Computed values

r²SCAN+SOC gives InGa3As4 in Pm (on the lattice of InGa3P4) a theoretical E_g of 0.92 eV. In the lab, In0.25Ga0.75As (alloy, F-43m) shows a band gap of 1.18 eV (film, strained on GaAs, optical measurement).